Compound & Space group & measured & Theory & Shear modulus [GPa] & Young's modulus [GPa] & Poisson ratio & Density [g/cm³] & Hydrostatic bulk modulus [GPa] & Universal anisotropy index \\
\hline
Cu$_{9}$SbAs$_{2}$S$_{12}$ & I$\bar{4}$2m & - & r²SCAN & 33.6 & 88.5 & 0.32 & 4.59 & 80.1 & 0.83 \\
BaKAsO$_{4}$ & Pnma & - & r²SCAN & 20.7 & 55.0 & 0.33 & 4.43 & 53.0 & 1.7 \\
Ca2Pt3AlSi4 & P-4m2 & - & r²SCAN & 44.2 & 119 & 0.34 & 7.65 & 125 & 0.27 \\
Cu3Bi & Pm-3m & - & r²SCAN & 26.6 & 73.5 & 0.38 & 10.6 & 103 & 0.19 \\
AlAu$_{2}$Mg$_{8}$ & Imm2 & - & r²SCAN & 25.3 & 66.4 & 0.31 & 4.70 & 59.0 & 6.2 \\
Pd3Te4 & C2/m & - & r²SCAN & 24.7 & 67.0 & 0.36 & 8.33 & 76.1 & 0.29 \\
ZnIrRuZr & Pmmm & - & r²SCAN & 74.9 & 200 & 0.34 & 12.2 & 206 & 1.2 \\
GaSiSe & R$\bar{3}$m & - & r²SCAN+rVV10 & 25.8 & 63.8 & 0.24 & 4.22 & 34.9 & 2.4 \\
MnInTiS3 & Cmcm & - & r²SCAN & 30.0 & 70.8 & 0.18 & 4.46 & 34.9 & 0.86 \\
C4H5N3I2 & P-1 & - & r²SCAN+rVV10 & 5.8 & 15.1 & 0.29 & 2.99 & 10.5 & 6.7 \\
LiCoSO$_{4}$F & P$\bar{1}$ & - & r²SCAN+U & 31.3 & 81.2 & 0.30 & 3.39 & 64.0 & 0.82 \\
C4H2N5NaO & P21/c & - & r²SCAN+rVV10 & 7.2 & 19.3 & 0.34 & 1.53 & 17.8 & 3.8 \\
Al$_{2}$Ni$_{9}$Ta & P4/mmm & - & r²SCAN & 107 & 275 & 0.29 & 9.36 & 216 & 0.86 \\
VTi$_{2}$C$_{2}$ & C2/m & - & r²SCAN & 133 & 327 & 0.22 & 4.91 & 196 & 0.21 \\
BiAsO4 & P21/c & density 7.14 g/cm³ (monoclinic, 298 K) & r²SCAN & 41.8 & 108 & 0.29 & 7.14 & 83.0 & 0.70 \\
CuPdYSi$_{2}$ & I$\bar{4}$m2 & - & r²SCAN & 67.9 & 174 & 0.28 & 6.42 & 133 & 0.18 \\
Eu3Ni13B2 & P6/mmm & - & r²SCAN & 70.0 & 181 & 0.29 & 8.85 & 145 & 0.05 \\
Mn$_{8}$MoZr$_{3}$ & P1 & - & r²SCAN & 76.2 & 178 & 0.16 & 7.04 & 88.3 & 0.03 \\
V5Ru6Pt & Immm & - & r²SCAN & 98.1 & 263 & 0.34 & 10.8 & 274 & 0.41 \\
ZrYSi & P4/nmm & - & r²SCAN & 47.2 & 120 & 0.27 & 5.04 & 87.4 & 0.21 \\
Zn$_{5}$Ba$_{2}$Si$_{3}$ & P4mm & - & r²SCAN & 42.9 & 105 & 0.22 & 5.50 & 62.9 & 0.29 \\
Ga$_{6}$Ir$_{7}$Sc$_{4}$ & Im$\bar{3}$m & - & r²SCAN & 77.4 & 203 & 0.31 & 11.9 & 180 & 0.00 \\
TlHg$_{3}$ & Pm$\bar{3}$m & - & r²SCAN & 2.8 & 8.2 & 0.45 & 12.3 & 27.4 & 1.1 \\
OsLuB$_{2}$ & Pnma & - & r²SCAN & 142 & 354 & 0.24 & 13.5 & 229 & 0.30 \\
Au$_{3}$CuY$_{4}$ & Pmm2 & - & r²SCAN & 14.2 & 40.3 & 0.42 & 9.00 & 83.7 & 27 \\
Bi$_{2}$RhZr$_{3}$Hf$_{3}$ & P$\bar{6}$2m & - & r²SCAN & 64.1 & 163 & 0.27 & 11.1 & 119 & 0.18 \\
Co(BrO$_{4}$)$_{2}$·6H$_{2}$O & P$\bar{3}$m1 & - & r²SCAN+rVV10 & 13.6 & 34.0 & 0.25 & 2.70 & 17.0 & 1.9 \\
ZnSr$_{2}$Si & P2$_{1}$/m & - & r²SCAN & 24.6 & 59.8 & 0.22 & 3.78 & 34.3 & 0.46 \\
Ni$_{5}$GeP$_{2}$ & Immm & - & r²SCAN & 57.2 & 155 & 0.36 & 7.52 & 179 & 0.37 \\
La$_{2}$CN$_{3}$Cl & Cmmm & - & r²SCAN & 26.4 & 71.0 & 0.35 & 4.77 & 77.0 & 1.0 \\
PtTa$_{2}$Se$_{6}$ & C2/m & - & r²SCAN+rVV10 & 21.3 & 54.8 & 0.29 & 8.53 & 33.2 & 4.7 \\
WMo3Se2S6 & P3m1 & - & r²SCAN+rVV10 & 39.4 & 96.1 & 0.22 & 6.09 & 40.5 & 5.3 \\